Relaxed structures from a DFT study of the reaction MoCp(CO)2(NO)* + O* → Mo(cyclo[CCHCHCHCH])(CO)2(NO)* + OH* on Mo(110) precovered with 11.4 O per nm²

They can include metastable forms and reference structures, such as a clean host or a free molecule. Learned potentials proposed many of the starting structures, and made any amorphous part.

A slab (Mo100O20), relaxed in rev-vdW-DF2 with the first 50 atoms held:
120
Lattice="13.6343 0 0 -4.5448 12.8545 0 0 0 25" pbc="T T F"
Mo 0 0 6
Mo 2.727 0 6
Mo 5.454 0 6
Mo 8.181 0 6
Mo 10.907 0 6
Mo -0.909 2.571 6
Mo 1.818 2.571 6
Mo 4.545 2.571 6
Mo 7.272 2.571 6
Mo 9.998 2.571 6
Mo -1.818 5.142 6
Mo 0.909 5.142 6
Mo 3.636 5.142 6
Mo 6.363 5.142 6
Mo 9.089 5.142 6
Mo -2.727 7.713 6
Mo 0 7.713 6
Mo 2.727 7.713 6
Mo 5.454 7.713 6
Mo 8.181 7.713 6
Mo -3.636 10.284 6
Mo -0.909 10.284 6
Mo 1.818 10.284 6
Mo 4.545 10.284 6
Mo 7.272 10.284 6
Mo 0.909 1.286 8.226
Mo 3.636 1.286 8.226
Mo 6.363 1.286 8.226
Mo 9.089 1.286 8.226
Mo 11.816 1.286 8.226
Mo 0 3.856 8.226
Mo 2.727 3.856 8.226
Mo 5.454 3.856 8.226
Mo 8.181 3.856 8.226
Mo 10.907 3.856 8.226
Mo -0.909 6.427 8.226
Mo 1.818 6.427 8.226
Mo 4.545 6.427 8.226
Mo 7.272 6.427 8.226
Mo 9.999 6.427 8.226
Mo -1.818 8.998 8.226
Mo 0.909 8.998 8.226
Mo 3.636 8.998 8.226
Mo 6.363 8.998 8.226
Mo 9.089 8.998 8.226
Mo -2.727 11.569 8.226
Mo 0 11.569 8.226
Mo 2.727 11.569 8.226
Mo 5.454 11.569 8.226
Mo 8.181 11.569 8.226
Mo 4.498 2.582 10.448
Mo 7.217 2.559 10.448
Mo 3.674 5.145 10.444
Mo 6.396 5.147 10.439
Mo -2.646 7.692 10.447
Mo 0.09 7.718 10.438
Mo 2.821 7.721 10.403
Mo 5.542 7.711 10.404
Mo 8.265 7.676 10.445
Mo 1.78 2.592 10.514
Mo 9.965 2.584 10.518
Mo 12.69 2.583 10.51
Mo -1.769 5.118 10.472
Mo 0.959 5.132 10.455
Mo 9.141 5.084 10.461
Mo -3.609 10.261 10.472
Mo -0.87 10.268 10.471
Mo 1.86 10.273 10.464
Mo 4.586 10.264 10.457
Mo 7.3 10.26 10.458
Mo -1.838 12.839 10.453
Mo 0.899 12.843 10.468
Mo 3.626 12.844 10.453
Mo 6.336 12.847 10.457
Mo 9.064 12.842 10.454
Mo 7.448 6.404 12.568
Mo -0.543 6.459 12.601
Mo 2.196 6.457 12.564
Mo 4.833 6.519 12.632
Mo 10.283 6.5 12.641
Mo 3.87 8.946 12.609
Mo 6.614 8.957 12.646
Mo 0.814 1.165 12.693
Mo 3.549 1.158 12.676
Mo 6.247 1.157 12.66
Mo 8.946 1.177 12.72
Mo 11.699 1.173 12.702
Mo 7.781 3.703 12.688
Mo 5.128 3.768 12.665
Mo 1.161 8.926 12.712
Mo -1.603 8.952 12.711
Mo 9.276 8.984 12.657
Mo 0.085 11.447 12.713
Mo -2.637 11.487 12.715
Mo 2.816 11.464 12.7
Mo 5.545 11.497 12.709
Mo 8.259 11.515 12.707
Mo -0.484 3.822 12.945
Mo 2.313 3.819 12.971
Mo 10.399 3.829 13.015
O 8.902 5.266 13.62
O 0.902 5.222 13.652
O 11.742 5.243 13.698
O 3.607 5.299 13.67
O 3.768 2.785 13.85
O 2.153 0.275 13.891
O 4.891 0.266 13.867
O 7.543 0.259 13.889
O 10.292 0.257 13.904
O 13.039 0.281 13.901
O 0.91 2.756 13.943
O -0.217 8.025 13.882
O 10.581 8.074 13.88
O 1.443 10.526 13.903
O 4.158 10.471 13.856
O 6.873 10.5 13.878
O -1.31 10.578 13.916
O 9.574 10.575 13.887
O 9.014 2.761 13.987
O 11.786 2.76 13.969
